Computed values

formula	symmetry	system	theory	calculated direct band gap [eV]
YLuAl2O6	P-3m1	+2% uniaxial strain along [1-100], other dimensions held	r2SCAN	4.508